First-principles data

Compound	Case	Theory	Remark	Energy of adsorption (negative = exothermic) [eV]
O<sub>2</sub> adsorbed on Ir(211) with an O precoverage of 9.1 nm⁻²	supercell area of 1.09 nm²	r²SCAN+rVV10//rev-vdW-DF2	the same calculation in rev-vdW-DF2 missed its lab check on clean surfaces; the layer rearranges into a higher form than its reference, and a lower one may exist; the layer has a lower arrangement that the search missed; the search may have missed a lower arrangement of the layer	-1.21